Computed values

According to HSE06 on r²SCAN geometries, an O atom (bonded to 4 In; 2.81 Å from the defect) at interstitial H (charge -1; as H on metal; nearest metals In at 1.8 Å, In at 2.1 Å, In at 2.8 Å, In at 2.9 Å and In at 3.5 Å) in amorphous In-Ga oxide (In:Ga = 3:1) (remark: such values missed their lab check; a learned potential made the glass; usually not the lowest form at this charge; the sign means little, as η is near 1) has a ¹⁷O quadrupole coupling constant (C_Q) of -2.52 MHz.
At the LAK on r²SCAN geometries level, an O atom (bonded to 3 In; 2.80 Å from the defect) at an O vacancy holding one H (charge +1; as H on metal; the missing O was bonded to 4 In; nearest metals In at 2.1 Å, In at 2.2 Å, In at 2.2 Å, In at 2.4 Å and In at 3.8 Å) in non-crystalline In-Zn oxide of metal composition In:Zn = 5:1 (remark: such values missed their lab check; a learned potential made the glass; includes a lasting rearrangement of the glass) shows a ¹⁷O quadrupole coupling constant (C_Q) of 5.77 MHz.
At the r²SCAN level, an O atom (bonded to 3 In and 1 Zn; 3.04 Å from the defect) at interstitial H (charge -1; as a hydroxyl; nearest metals In at 2.5 Å, Zn at 2.5 Å, In at 2.6 Å, In at 2.7 Å and In at 3.0 Å) in amorphous In-Zn oxide (In:Zn = 2:1) (remark: such values missed their lab check; a learned potential made the glass; it may ionize in a larger cell; metals trap two of the electrons, and in HSE06 such forms are almost never as stable as charge +1) shows a ¹⁷O quadrupole coupling constant (C_Q) of 3.44 MHz and a quadrupolar asymmetry parameter ηQ of 0.63.
At the LAK on r²SCAN geometries level, an O atom (bonded to 1 In and 3 Zn; 3.47 Å from the defect) at an O vacancy holding one H (charge -1; as H on metal; the missing O was bonded to 2 Ga and 1 Zn; nearest metals Ga at 1.4 Å, Zn at 1.9 Å, Ga at 2.3 Å, Ga at 3.0 Å and Zn at 3.4 Å) in amorphous form of InGaZnO4 (remark: such values missed their lab check; a learned potential made the glass; it may ionize in a larger cell; metals trap two of the electrons, and in HSE06 such forms are almost never as stable as charge +1) shows a ¹⁷O quadrupole coupling constant (C_Q) of -2.72 MHz.
At the r²SCAN with semicore states level, an O atom (bonded to 3 In and 1 Zn at 1.99 to 2.27 Å) in non-crystalline In-Zn oxide of metal composition In:Zn = 1:2 (defect-free quenched configuration #6) (remark: such values missed their lab check; a learned potential made the glass) shows a ¹⁷O quadrupole coupling constant (C_Q) of -1.92 MHz.
At the r²SCAN with semicore states level, an O atom (bonded to 1 Ga and 3 Zn at 1.86 to 2.25 Å) in non-crystalline Ga-Zn oxide of metal composition Ga:Zn = 1:1 (defect-free quenched configuration #7) (remark: such values missed their lab check; a learned potential made the glass) shows a ¹⁷O quadrupole coupling constant (C_Q) of 2.30 MHz.
According to LAK on r²SCAN geometries, an O atom (bonded to 1 Ga and 2 Zn; to 1 Ga and 3 Zn without the defect; 3.72 Å from the defect) at interstitial H (charge -1; as H on metal; nearest metals Ga at 1.6 Å, Zn at 2.3 Å, Zn at 2.4 Å, Ga at 2.7 Å and Zn at 3.1 Å) in amorphous In-Ga-Zn oxide (In:Ga:Zn = 1:3:2) (remark: such values missed their lab check; a learned potential made the glass; usually not the lowest form at this charge) has a ¹⁷O quadrupole coupling constant (C_Q) of 3.71 MHz.
According to r²SCAN with semicore states, an O atom (bonded to 3 Ga at 1.86 to 1.87 Å) in amorphous form of Ga2O3 (defect-free quenched configuration #5) (remark: such values missed their lab check; a learned potential made the glass) has a ¹⁷O quadrupole coupling constant (C_Q) of 5.67 MHz.
At the r²SCAN with semicore states level, an O atom (bonded to 2 Ga and 2 Zn at 1.89 to 2.27 Å) in non-crystalline Ga-Zn oxide of metal composition Ga:Zn = 1:2 (defect-free quenched configuration #3) (remark: such values missed their lab check; a learned potential made the glass) shows a ¹⁷O quadrupole coupling constant (C_Q) of -2.69 MHz.
At the LAK on r²SCAN geometries level, an O atom (bonded to 4 Zn at 1.92 to 1.99 Å) in a-InGaZnO (In:Ga:Zn = 1:1:4) (defect-free quenched configuration #6) (remark: such values missed their lab check; a learned potential made the glass) shows a ¹⁷O quadrupole coupling constant (C_Q) of 1.62 MHz.
At the LAK on r²SCAN geometries level, an O atom (bonded to 1 In and 4 Zn at 2.00 to 2.17 Å) in non-crystalline In-Zn oxide of metal composition In:Zn = 1:5 (defect-free quenched configuration #3) (remark: such values missed their lab check; a learned potential made the glass; the sign means little, as η is near 1) shows a ¹⁷O quadrupole coupling constant (C_Q) of -2.05 MHz.
At the r²SCAN level, an O atom (bonded to 2 In and 2 Ga; 2.72 Å from the defect) at an O vacancy holding one H (charge -1; as H on metal; the missing O was bonded to 2 In, 1 Ga and 1 Zn; nearest metals Zn at 1.8 Å, Ga at 2.0 Å, In at 2.2 Å, In at 2.6 Å and In at 3.3 Å) in a-InGaZnO (In:Ga:Zn = 3:2:1) (remark: such values missed their lab check; a learned potential made the glass; it may ionize in a larger cell; metals trap two of the electrons, and in HSE06 such forms are almost never as stable as charge +1; includes a lasting rearrangement of the glass) shows a ¹⁷O quadrupole coupling constant (C_Q) of -2.98 MHz and a quadrupolar asymmetry parameter ηQ of 0.71.
According to LAK on r²SCAN geometries, an O atom (bonded to 3 Ga; 3.46 Å from the defect) at interstitial H (charge -1; as H on metal; nearest metals Ga at 1.6 Å, Ga at 2.7 Å, Ga at 3.2 Å, Ga at 3.2 Å and Zn at 3.4 Å) in non-crystalline Ga-Zn oxide of metal composition Ga:Zn = 5:1 (remark: such values missed their lab check; a learned potential made the glass; usually not the lowest form at this charge; includes a lasting rearrangement of the glass; the sign means little, as η is near 1) has a ¹⁷O quadrupole coupling constant (C_Q) of -3.75 MHz.
According to LAK on r²SCAN geometries, an O atom (bonded to 1 In and 2 Ga at 1.85 to 2.27 Å) in a-InGaZnO (In:Ga:Zn = 1:4:1) (defect-free quenched configuration #3) (remark: such values missed their lab check; a learned potential made the glass; the sign means little, as η is near 1) has a ¹⁷O quadrupole coupling constant (C_Q) of -5.88 MHz.
According to r²SCAN, an O atom (bonded to 3 In and 1 Ga; 3.31 Å from the defect) at an O vacancy (charge +2; the missing O was bonded to 4 In; nearest metals In at 2.2 Å, In at 2.3 Å, In at 2.3 Å, In at 2.5 Å and In at 3.6 Å) in non-crystalline In-Ga oxide of metal composition In:Ga = 2:1 (remark: such values missed their lab check; a learned potential made the glass; the sign means little, as η is near 1) has a ¹⁷O quadrupole coupling constant (C_Q) of 2.12 MHz and a quadrupolar asymmetry parameter ηQ of 0.99.
According to LAK on r²SCAN geometries, an O atom (bonded to 1 In and 2 Ga at 1.82 to 2.12 Å) in a-InGaZnO (In:Ga:Zn = 2:3:1) (defect-free quenched configuration #5) (remark: such values missed their lab check; a learned potential made the glass) has a ¹⁷O quadrupole coupling constant (C_Q) of 4.95 MHz.